DFT results

At the rev-vdW-DF2 level, adsorbed WCl5 on bare Ni(111) (1.20 intact molecules per nm²) shows a d_min(W_ads-Ni_surf) of 2.35 Å.